Computed values

compound & space group & system & method & remark & result \\
\hline
non-crystalline In–Ga–Zn oxide with [In]:[Ga]:[Zn] = 1:2:1 & - & O atom (neighbours Ga at 1.84 Å (which has 4 O), Zn at 1.91 Å (4 O), In at 2.15 Å (5 O)), defect-free, quenched sample 6 & HSE06 ΔSCF on r²SCAN geometries & not checked against measurements; a learned potential made the glass & core-level O 1s binding-energy shift (relative to its element's mean in the defect-free film) 0.07 eV \\
SiO2 on Si(110) & - & Si atom (bonded to 1 O at 1.62 Å and 3 Si at 2.32 to 2.34 Å; bonded to the added O; 3.2 Å into the Si from the interface) at interstitial O (charge 0; 2.0 Å into the Si from the interface) in a stack & HSE06 ΔSCF & atoms' shifts narrowly missed their lab check; one small model of the interface; the frozen core made Si's shifts 12% too large in test molecules & core-level Si 2p binding-energy shift (relative to the mean line inside the Si without the defect) 0.69 eV \\
moly disilicide & I4/mmm & migration of the chlorine interstitial, on the way Cl takes a site of Si and pushes that atom out, in the fastest direction, within the (001) plane, under 1 bar of Cl2, as if the solution stayed dilute and no compound formed & PBEsol + harmonic transition-state theory on rescaled r²SCAN geometries and vibrations & not checked against measurements; one saddle of the network is mostly a move of host atoms, with an assumed prefactor & log10 of the permeability in atoms/(m s) (100 °C) -104.9; log10 of the permeability in atoms/(m s) (400 °C) -50.1; log10 of the permeability in atoms/(m s) (800 °C) -24.6 \\
Ta diffusion along the Σ7 (21-30)[0001] symmetric tilt grain boundary in hcp Ru & - & - & PBEsol & the same calculation in r2SCAN missed its lab check & migration barrier of the pair of substitutional Ta and a vacancy on Ru sites (along [4-510]) 3.00 eV \\
the reaction Ti(CH3)2Cp2* → Ti(CH3)Cp2* + CH3* on Si-terminated C54-TiSi2(111) precovered with 8.8 Cl per nm² & - & 1.82 nm² cell & harmonic transition-state theory on RPBE//rev-vdW-DF2 & the barrier may be far too high, as the path may not begin at the reactant's lowest pose; the surface itself rearranges; counts from the reactant's rearranged layer; the top may be too high, as its layer is in a higher form than the reactant's; may include a further rebuilding of the surface; any barrier to entering the layer is left out; no saddle, and the path may rise further; may be too fast, as any rise to the separated fragments isn't counted & log10 of the reaction probability per collision from the gas (300 °C, if the layer doesn't block it) -20.8 \\
the first transition state in the aqueous cleavage of the Al-N bond of AlCl2(H2O)-NHAl(OH)2(H2O) (a cluster model of AlN) by HF2⁻ & - & 3 further explicit waters, etchant at 1 mol/L, a path on which the metal first binds the new group; at this point: Al-F forms & B3LYP-D4/C-PCM & - & Al-N distance (bond to the leaving group) 1.884 Å; magnitude of the imaginary frequency 130 cm-1; Al-F distance (forming bond) 2.606 Å; angle between the forming bond and the bond to the leaving group 77 degrees \\
H at the coincidence interface of Cu(111) with N-terminated wurtzite AlN(000-1) & - & most stable site, one solute atom per 0.72 nm², matched at 13:9 surface cells, rotated by 13.9°, AlN strained by -2.2% and -2.2% & r2SCAN & an idealized interface, with no sites tried inside the AlN & shortest H-N distance from the solute 1.02 Å; Bader charge of the H solute 0.35 e; Voronoi volume of the H solute 14.3 Å³ \\
RhH(PF3)4 adsorbed on Rh(111) precovered with 5.7 CO per nm² & - & 1.57 nm² cell & r²SCAN+rVV10//rev-vdW-DF2 & the same calculation in rev-vdW-DF2 missed its lab check on clean surfaces; the slab's lower magnetic state isn't used; it binds differently on the clean surface & change in adsorption energy from the clean surface (positive if weaker) -0.04 eV \\
non-crystalline In–Ga–Zn oxide with [In]:[Ga]:[Zn] = 2:1:3 & - & In atom (bonded to 5 O; 3.08 Å from the defect) (the lower in coupling of 2 such) at an O vacancy with one H 3.6 Å away (charge -1; as H on metal; the missing O was bonded to 1 In, 2 Ga and 1 Zn; the metals nearest to the vacant site are Ga at 1.3 Å, In at 1.7 Å, Zn at 2.7 Å, Ga at 3.1 Å and Zn at 3.3 Å) & r2SCAN & such values missed their lab check, which had only other elements; a learned potential made the glass; metals trap two of the electrons, and in HSE06 such forms are almost never as stable as charge +1 & quadrupole coupling C_Q of ¹¹⁵In -261 MHz; field-gradient asymmetry η 0.30 \\
α-Al2O3 & R-3c & Hf on Al's site next to Si on Al's site, in its lowest form at each charge & r2SCAN & not checked against measurements & relaxation volume (charge 0) 16.6 Å³; slope of the formation energy with tensile biaxial strain in the (001) plane (charge 0) -468 meV/%; slope of the formation energy with tensile strain under uniaxial stress along [100] (charge 0) -165 meV/% \\
monolayer α-In₂Se₃-type Al₂SeTe₂ whose planes run Se, Al, Te, Al, Te from the bottom & - & the polar form is the one with its fourfold metal below, in the reversed form with its fourfold metal above, on the polar form's lattice & PBEsol & not checked against measurements & valence band maximum relative to the vacuum above -4.189 eV; conduction band minimum relative to the vacuum above -3.269 eV \\
the reaction Mo(NH3)(PF3)2* → Mo(NH3)(PF3)* + PF3* on Mo/N-terminated β-Mo2N(001) & - & - & r²SCAN+rVV10//rev-vdW-DF2 & this method puts whole depositions too far uphill & reaction energy (each species adsorbed separately) 0.69 eV \\
Nb2N & P-31m & Bi migration by the vacancy mechanism, on Nb's site, paired with a vacancy of Nb & r2SCAN & not checked against measurements; the host rearranges differently round the pair and the lone vacancy & solute-vacancy binding energy (positive if they attract) 1.73 eV \\
magnesium monoxide & - & titanium-vacancy pair (Ti_Mg–V_Mg), charge +2, spin 1, about C2v symmetry, nucleus: Mg with 6 O at 2.06 to 2.13 Å, 2.13 Å from the atom with the most spin & r²SCAN on HSE06 geometries & HSE06, which gave the structure, may spread the hole too far & quadrupole coupling eQVzz/h of ²⁵Mg -1.52 MHz; net spin on the atom (in its Voronoi cell) -0.009 electrons \\
orthorhombic diantimony triselenide & - & palladium interstitial defect & G0W0 from r²SCAN + r²SCAN+rVV10 relaxation energies & a lower state may be missing; less sure for a partly filled d or f shell; not converged with the cell's size; not checked against measurements & transition level above valence band (+2/0) 0.56 eV \\
a single Mg adatom at a B step (with a triangular microfacet) of Pt(111) & - & - & r²SCAN+rVV10 & this method missed its lab check on metal adatoms; the slab's magnetism may be an artefact & adsorption energy at the step's foot, from the free atom (negative if bound) -4.093 eV \\
Li-doped Cu Σ5 (310)[001] symmetric tilt grain boundary (fcc) & - & most stable site, one solute atom per 0.81 nm² & r2SCAN & - & shortest Li-Cu distance from the solute 2.64 Å; Bader charge of the Li solute 0.86 e; Voronoi volume of the Li solute 14.7 Å³ \\
α-cristobalite SiO2(101) with 2.4 OSiMe3 and 2.4 OH per nm² & - & C atom (in a molecule with no bond to the surface; bonded to 3 H and C; one of 2 alike) of intact adsorbed iPrOH, coverage 0.61 per nm² & r²SCAN ΔSCF on r²SCAN+rVV10 geometries & not checked against measurements; one of several forms of this termination & core-level C 1s binding-energy shift (relative to C bonded to 3 H and C in gaseous iPrOH, a mean over 2 such atoms) -0.95 eV; initial-state part of the C 1s shift (relative to C bonded to 3 H and C in gaseous iPrOH, a mean over 2 such atoms) 0.00 eV; final-state (screening) part of the C 1s shift (relative to C bonded to 3 H and C in gaseous iPrOH, a mean over 2 such atoms) -0.95 eV \\
reaction Ge(GeH₃)(OH)₂-GeH₃ + H2O (Ge-Ge cleavage, aqueous, Ge cluster model) & - & 6 further explicit waters, in pure water, direct path with no adduct & PBE0-D3(BJ)/SMD//B3LYP-D4 & this method missed its lab check & Gibbs energy of the reactant complex relative to the separated reactants (25 °C) 3.5 kJ/mol; Gibbs energy of the first transition state relative to the separated reactants (Ge-O forms, Ge-Ge breaks and H transfer, 25 °C) 122.9 kJ/mol; Gibbs energy of the intermediate relative to the separated reactants (with the bond broken and a new group on the center, 25 °C) 116.9 kJ/mol; Gibbs energy of the product complex relative to the separated reactants (25 °C) 11.9 kJ/mol \\
PtSSe on PtSe₂ with the Se plane at the interface (Se-Pt-S upward), midway between AbC AbC and AbC BcA stacking & - & sites lettered from the bottom, anions in capitals, strained to a common lattice & rev-vdW-DF2 & not checked against measurements; sensitive to the choice of valence shells & energy relative to AbC AbC stacking 43.32 meV per unit cell; interlayer spacing between the facing atomic planes 3.091 Å \\
elemental silicon & - & silver-hydrogen pair (Ag_Si–Hᵢ), in its lowest form at each charge & HSE06 & the spin is unsure & transition level above valence band (+1/0) 0.22 eV; pressure coefficient of the transition level's height above the valence band (+1/0) 30 meV/GPa; pressure coefficient of the transition level's depth below the conduction band (+1/0) -47 meV/GPa \\
gas-phase ion-pair formation e⁻ + AsMe2(NEtMe) → AsMe2⁻ + NEtMe⁺ (rearranged) + e⁻ & - & - & CCSD(T)//ωB97X-D3(BJ) & not checked against measurements & thermochemical threshold energy at 0 K 6.99 eV \\
an O vacancy near the interface of HfO2/SiO2 on Si(001) & - & 0.1 Å into the amorphous SiO2 from interface 3, the second interface of SiO2 with HfO2, at a site bonded to 3 Hf & HSE06 & one site in one model; this method missed its lab check & isotropic Hf-177 hyperfine coupling of the atom with the most spin (charge state +1) 504.6 MHz \\
Ge(100)-2×1 saturated with one SH and one H per dimer (SH groups aligned on one side of the row) & - & band of the Ge-S stretch of S bonded to Ge and Hf (mixed with the Hf-S stretch of S bonded to Ge and Hf; one mode per cell) at the reacting site after the step S-H* + Hf(NMe2)4 → S-Hf(NMe2)3* + HNMe2, 1.3 nm² cell & PBEsol & the product may have lower forms & mean length of the stretching bonds 2.228 Å \\